DFT results

| Crystal | Symmetry | Case | Functional | Substitution energy [eV] |
|---|---|---|---|---|
| InGaAlSb3 | P2 | Si substituting for In, 1 in 4 | PET-OMat-S (machine-learned potential) | 0.97 |